DFT results

When the reaction Al(Me-amd)(C2H5)* → Al(C2H5)* + Me-amd* on Al-terminated NiAl(100) (Me-amd: N,N'-dimethylacetamidinate) is calculated with rev-vdW-DF2, the Al-N bond length in the transition state (breaking bond) is 2.54 Å, the imaginary frequency of the transition state (magnitude, rigid slab) is 79 cm^-1 and the ZPE correction to the forward barrier is 0.02 eV.
When the reaction Al(iPr-amd)(C2H5)* → Al(C2H5)* + iPr-amd* on Al/Cu-terminated η2-CuAl(001) (axes b < c < a) (iPr-amd: N,N'-diisopropylacetamidinate) is calculated with rev-vdW-DF2 (remark: a much lower path may exist), the Al-N bond length in the transition state (breaking bond) is 2.71 Å, the imaginary frequency of the transition state (magnitude, rigid slab) is 45 cm^-1, the net Bader charge of the adsorbate at the transition state is -0.42 e and the ZPE correction to the forward barrier is 0.00 eV.